According to DFT-PBE, CoFe (R-3m) has a density of states within about 0.2 eV of the Fermi level of 1.150 states/eV per atom, a mean Fermi velocity of 2.822 10⁵ m/s, a spin polarisation near the Fermi level of -45.56 % and a largest spin moment on one atom of 2.426 μB. Experimentally, CoFe (Pm-3m) has an ordered moment of 2.9 μB (for Fe). At the DFT-PBE level, Co2Fe3Ni (P4/mmm) shows a density of states within about 0.2 eV of the Fermi level of 1.041 states/eV per atom, a spin polarisation near the Fermi level of -71.38 % and a largest spin moment on one atom of 2.789 μB.